Simulation summary

* monoclinic Rb8Cu3Pd9S16 (P2/m): r2SCAN+rVV10 (remark: the magnetic order is undecided) net spin moment 0.0 Bohr magnetons per atom
* cubic Sr2FeRuO6 (Fm-3m): r2SCAN meta-GGA net magnetization per magnetic atom after relaxation of the spin directions 0.00 μB